We ran HSE06 on monoclinic HgZrS<sub>2</sub> [P2/m] and found that its theoretical band gap including spin-orbit coupling is 0.00 eV.